{"formula": "c-indium oxide", "case": "Mo_In–Al_In complex, charge +1, spin 1, on the In site with 6 O at a mean 2.18 Å and the In site with 6 O at a mean 2.19 Å, about C1 symmetry", "xc": "PBEsol on HSE06 geometries", "remark": "not a gapped ground state in this method", "net spin on all the Al atoms [electrons]": 0.01, "net spin on all the In atoms [electrons]": 0.17, "net spin on all the Mo atoms [electrons]": 1.33, "net spin on all the O atoms [electrons]": 0.49}
{"formula": "gas-phase dissociative electron attachment e⁻ + Co(CO)(NO)(NMe3) → Co(CO)(NMe3) + NO⁻", "xc": "ωB97M-V//ωB97X-D3(BJ)", "remark": "not checked against measurements; spin-contaminated", "thermochemical threshold energy at 0 K [eV]": 1.51}
{"formula": "polar orthorhombic (Pca21) ZrO2 with La on 12.5% of the cation sites and compensating vacancies on 3.12% of the O sites", "case": "clamped to the polar phase's (001) plane at +2% biaxial strain, in its own lowest orientation, one quasi-random Zr28La4O62 cell", "xc": "r2SCAN+rVV10", "remark": "the best-oriented polar phase is strongly distorted", "mean Bader charge of La [e]": 2.16, "mean Bader charge of Zr [e]": 2.68, "mean Bader charge of O [e]": -1.35}
{"formula": "amorphous mixed oxide of indium, gallium and zinc in the atomic proportions 5:1:6", "case": "O atom (neighbours Zn at 2.00 Å (which has 5 O), In at 2.11 Å (6 O), In at 2.15 Å (5 O), In at 2.28 Å (6 O)), pristine, quenched model 5, 1 eV broadening, energies calibrated against the measured ZnO peak", "xc": "r2SCAN with a full core hole", "remark": "such values missed their lab check; a learned potential made the glass", "onset of the O K-edge absorption (where the cross-section reaches 0.25 Mb) [eV]": 531.78, "centroid of the O K-edge absorption (over 528 to 548 eV) [eV]": 538.67, "peak energy of the O K-edge absorption (1st of 2 peaks) [eV]": 533.7, "peak energy of the O K-edge absorption (2nd of 2 peaks) [eV]": 538.9}
{"formula": "NH-terminated TiN(111) (1 ML of NH on the sites of the next N layer)", "case": "surface N atom (bonded to 3 Ti, and to Zr of the adsorbate; level with the adsorbate-free surface's top heavy atom) beside the adsorbed product of the step N-H* + ZrCl4 → N-ZrCl3* + HCl, surface coverage 1.08 nm⁻²", "xc": "r2SCAN on r2SCAN+rVV10 geometries", "remark": "an idealized termination; the product may have lower forms", "Bader charge of N (ground state) [e]": -1.55, "Bader charge of N (with the core hole, counting its charge) [e]": -1.35}
{"formula": "amorphous ternary oxide containing gallium and zinc in a mole ratio of 5 to 1", "case": "Ga atom (neighbours O at 1.83, 1.84, 1.86 and 1.87 Å; nearest metal Ga at 2.88 Å; 2.1 Å from the defect) at an O vacancy (charge +2; the missing O was bonded to 4 Ga; nearest metals Ga at 2.0 Å, Ga at 2.1 Å, Ga at 2.3 Å, Ga at 2.4 Å and Ga at 3.6 Å)", "xc": "r²SCAN", "remark": "such values missed their lab check; a learned potential made the glass", "quadrupole coupling C_Q of ⁷¹Ga [MHz]": 15.3, "field-gradient asymmetry η": 0.72}
{"formula": "sinoite (disilicon dinitride oxide)", "case": "Co_Si center, charge +1, spin 3, about C1 symmetry, nucleus: Co with 1 O at 1.74 Å and 3 N at 1.80 to 1.91 Å, part of the defect and with the most spin", "xc": "DD-PBE0 on HSE06 geometries", "net spin on the atom (in its Voronoi cell) [electrons]": 3.124}
{"formula": "the reaction CH3C(CH)C(CH2)CH3* → CH3C(CH)C(CH)CH3* + H* on Al/Ru-terminated RuAl(110)", "xc": "RPBE//rev-vdW-DF2", "activation barrier from the adsorbed reactant [eV]": 0.49}
{"formula": "(OH + H)/Ge(100)-(2×1) (one pair per dimer, all OH on one side of the row)", "case": "Cl atom (bonded to Hf; one of 4 alike) of intact adsorbed HfCl4, surface coverage 0.78 nm⁻²", "xc": "HSE06 ΔSCF on r2SCAN+rVV10 geometries", "remark": "not checked against measurements; at best metastable, as a reacted form is lower", "core-level Cl 2p3/2 binding-energy shift (relative to Cl bonded to Hf in gaseous HfCl4) [eV]": -3.10}
{"formula": "oxygen vacancy near the HfO2/GaN(0001) interface", "case": "HfO2/GaN interface #2 (N-polar, (000-1)), 1.9 Å on the amorphous HfO2 side, bonded to 2 Hf", "xc": "HSE06", "remark": "one site in one model; one charge is only metastable; the glass itself may hold the carrier; this method missed its lab check", "transition level above valence band of GaN (-1/-2) [eV]": 3.85, "transition level below conduction band of GaN (-1/-2) [eV]": -0.64, "transition level above valence band of amorphous HfO2 (-1/-2) [eV]": 4.63, "transition level below conduction band of amorphous HfO2 (-1/-2) [eV]": 0.93}
{"formula": "second transition state (TS2) on the pathway in which HF2⁻ attacks Si(OH)3-Ge(GeH3)3 (a cluster representing SiGe) in water and breaks its Si–Ge bond", "case": "3 further explicit waters, etchant at 1 mol/L, associative path; at this point: Si-Ge breaks", "xc": "ωB97M-V/SMD//B3LYP-D4", "Si-Ge Wiberg bond order (bond to the leaving group)": 0.43, "intrinsic atomic orbital charge on the central Si [e]": 1.81, "intrinsic atomic orbital charge on the leaving Ge [e]": -0.39}
{"formula": "HZO (HfZrO4)", "sg": "No. 7", "case": "H_i–Y_Hf complex, polar orthorhombic phase, Hf and Zr in alternate (001) planes, charge -1, spin 1/2, about C1 symmetry, nucleus: O with 1 H at 1.02 Å, 1 Hf at 2.11 Å, 1 Zr at 2.24 Å and 1 Y at 2.38 Å, 3.44 Å from the atom with the most spin", "xc": "r2SCAN on HSE06 geometries", "remark": "this charge is never the stable one", "quadrupole coupling eQVzz/h of ¹⁷O [MHz]": -6.34, "net spin on the atom (in its Voronoi cell) [electrons]": 0.073}